Simulation summary

Q: What does DFT (r2SCAN) give for NdS in Fm-3m?
A: The reflectance dip wavelength is 400 nm and the reflectance R(λ_dip) is 4 %.

Q: What does DFT (r2SCAN) give for NbPdAl in Cmcm?
A: The reflectance dip wavelength is 400 nm and the reflectance R(λ_dip) is 48 %.

Q: What does DFT (r2SCAN) give for Al12Rh4Ca3 in P63/mmc, no. 194?
A: The reflectance dip wavelength is 620 nm and the reflectance R(λ_dip) is 43 %.

Task: estimate the DFT (r2SCAN) result for FeYGe in I4/mmm, no. 139.
Answer: reflectance dip wavelength 430 nm and reflectance R(λ_dip) 38 %

Q: What does DFT (r2SCAN) give for Pt2PaLaGe2 in P-3m1, no. 164?
A: The reflectance dip wavelength is 580 nm and the reflectance R(λ_dip) is 41 %.

Q: What does DFT (r2SCAN) give for YPS in P4/nmm, no. 129?
A: The reflectance dip wavelength is 450 nm and the reflectance R(λ_dip) is 22 %.

Q: What does DFT (r2SCAN) give for Ni2EuAs2 in I4/mmm, no. 139?
A: The reflectance dip wavelength is 440 nm and the reflectance R(λ_dip) is 29 %.

Task: estimate the DFT (r2SCAN) result for Y2MgRh4Sn3 in P-4m2.
Answer: reflectance dip wavelength 640 nm and reflectance R(λ_dip) 51 %